Computed values

MgLa2TiO6 (space group P21/c), Sc substituting for La, 1 in 8 / HSE (remark: doubtful: the cell isn't fully relaxed) / calculated widest gap near the Fermi level: 5.017 eV / calculated gap between filled and empty levels: 5.017 eV
Mg2Cd2S3Se (space group R3m), neutral Se monovacancy, 32-site supercell / SCAN / calculated widest gap near the Fermi level: 1.546 eV / calculated gap between filled and empty levels: 1.546 eV
PbGeP2O8 (space group C2/c), neutral Ge vacancy, 48-atom cell / HSE / calculated widest gap near the Fermi level: 3.952 eV / calculated gap between filled and empty levels: 0.182 eV / net spin moment of the cell: 2 μB / largest spin moment on one atom: 0.662 μB
Mg2ZrTiN4 (space group P2/m) / HSE / calculated widest gap near the Fermi level: 1.593 eV / calculated gap between filled and empty levels: 1.593 eV
Cd2Zn3Se5 (space group R3m) / HSE / calculated widest gap near the Fermi level: 1.736 eV / calculated gap between filled and empty levels: 1.736 eV
Ag2ZnSiO4 (space group I-4), substitutional Sb on the Si site, on 1 of 4 sublattice sites / mBEEF / calculated widest gap near the Fermi level: 0.531 eV / calculated gap between filled and empty levels: 0.000 eV
Rb2LiAlH6 (space group Fm-3m), Cs substituting for Rb, 1 in 8 / B1WC / calculated widest gap near the Fermi level: 3.199 eV / calculated gap between filled and empty levels: 3.199 eV
YSiO (space group R-3m), neutral interstitial N atom, 24-site supercell / HSE / calculated widest gap near the Fermi level: 0.443 eV / calculated gap between filled and empty levels: 0.000 eV